Simulation summary

tetragonal Ir2GdKS6 [P4/mmm], pressure: 4 GPa by DFT (PBE) (remark: doubtful: the run may have ended in a false, metastable or unconverged electronic or spin state) → D(E) averaged from about 0.2 eV below to about 0.2 eV above EF 0.835 states/eV per atom, spin polarisation near the Fermi level -3.57 %
rhombohedral NiTiSi4 [R-3m] by r2SCAN meta-GGA → D(E) averaged from about 0.2 eV below to about 0.2 eV above EF 0.315 states/eV per atom
cubic NiNbSi [F-43m] by DFT (PBE) → D(E) averaged from about 0.2 eV below to about 0.2 eV above EF 0.959 states/eV per atom, mean Fermi speed 3.074 10⁵ m/s
tetragonal Ti2W [I4/mmm], +1.5% biaxial (001) strain at constant perpendicular cell length by optB88-vdW → D(E) averaged from about 0.2 eV below to about 0.2 eV above EF 1.735 states/eV per atom, mean Fermi speed 2.616 10⁵ m/s
tetragonal VNb2Ti2N5 [I4mm], ε_biax = -1% in the (100) plane by BLYP → D(E) averaged from about 0.2 eV below to about 0.2 eV above EF 0.569 states/eV per atom, avg. in-plane stress (+ = tension) -4.393 GPa
h-Al2Ti, +1.5% biaxial (001) strain at constant perpendicular cell length by r2SCAN meta-GGA → D(E) averaged from about 0.2 eV below to about 0.2 eV above EF 0.416 states/eV per atom
orthorhombic Cu3CTe [Pmmm], at the lattice parameters of Cu3CSe by DFT-LDA → D(E) averaged from about 0.2 eV below to about 0.2 eV above EF 0.516 states/eV per atom
rock-salt CeC by DFT (PBE) → D(E) averaged from about 0.2 eV below to about 0.2 eV above EF 0.860 states/eV per atom, mean Fermi speed 3.033 10⁵ m/s
tetragonal FeRuTa2 [P4/mmm], at the lattice parameters of V2RuFe by DFT (PBEsol) → D(E) averaged from about 0.2 eV below to about 0.2 eV above EF 0.741 states/eV per atom, mean Fermi speed 4.096 10⁵ m/s, spin polarisation near the Fermi level 40.09 %, largest atomic spin magnetic moment 1.073 Bohr magnetons
rhombohedral BiSnSbSe4 [R3m] by rev-vdW-DF2 → D(E) averaged from about 0.2 eV below to about 0.2 eV above EF 0.318 states/eV per atom
rock-salt VC [Fm-3m] by DFT (PBE) → D(E) averaged from about 0.2 eV below to about 0.2 eV above EF 0.574 states/eV per atom, mean Fermi speed 4.604 10⁵ m/s
TaW2Mo [F-43m] by r2SCAN meta-GGA → D(E) averaged from about 0.2 eV below to about 0.2 eV above EF 0.391 states/eV per atom, mean Fermi speed 8.039 10⁵ m/s
hexagonal TiS [P6_3/mmc], ε_biax = +1.5% in the (0001) plane by DFT (PBE) → D(E) averaged from about 0.2 eV below to about 0.2 eV above EF 0.722 states/eV per atom, mean Fermi speed 2.655 10⁵ m/s, strain energy 4.814 meV per atom, avg. in-plane stress (+ = tension) 3.111 GPa
rhombohedral BiTe [R-3m] by r2SCAN meta-GGA → D(E) averaged from about 0.2 eV below to about 0.2 eV above EF 0.657 states/eV per atom
rhombohedral PbMg5 [R32] by WC (remark: doubtful) → D(E) averaged from about 0.2 eV below to about 0.2 eV above EF 0.476 states/eV per atom
tetragonal SnRuBa2O6 [P4/mmm], under uniaxial strain of +2% in the [100] direction, other dimensions fixed by DFT (PBE) → D(E) averaged from about 0.2 eV below to about 0.2 eV above EF 0.321 states/eV per atom, spin polarisation near the Fermi level -59.37 %, largest atomic spin magnetic moment 1.516 Bohr magnetons, strain energy 4.022 meV per atom, uniaxial normal stress (compression negative) 4.734 GPa
monoclinic PdPt3Ge4 [Pm] by LAK → D(E) averaged from about 0.2 eV below to about 0.2 eV above EF 0.237 states/eV per atom
GaAlBi2 [P3m1], -1.6% uniaxial strain along [0001] by DFT (PBEsol) (remark: doubtful: the k-mesh, or the interpolation on it, may be too coarse) → D(E) averaged from about 0.2 eV below to about 0.2 eV above EF 0.044 states/eV per atom
β-FeSe [P4/nmm], at the lattice parameters of FeTe by rev-vdW-DF2 → D(E) averaged from about 0.2 eV below to about 0.2 eV above EF 0.757 states/eV per atom, mean Fermi speed 2.412 10⁵ m/s
hexagonal NbCrS4 [P-6m2] by DFT (PBE) (remark: doubtful) → D(E) averaged from about 0.2 eV below to about 0.2 eV above EF 0.484 states/eV per atom
tetragonal Al2CaSi2 [P4mm] by DFT-LDA (remark: doubtful: the k-mesh, or the interpolation on it, may be too coarse) → D(E) averaged from about 0.2 eV below to about 0.2 eV above EF 0.148 states/eV per atom
cubic InAu [Pm-3m] by DFT (PBE) → D(E) averaged from about 0.2 eV below to about 0.2 eV above EF 0.446 states/eV per atom
rhombohedral AuSbSe2 [R3m] by DFT (PBEsol) → D(E) averaged from about 0.2 eV below to about 0.2 eV above EF 0.565 states/eV per atom, mean Fermi speed 7.075 10⁵ m/s
NbSSe, 2D sheet by DFT (PBE) → D(E) averaged from about 0.2 eV below to about 0.2 eV above EF 0.931 states/eV per atom, mean 2D Young's modulus 85.09 N/m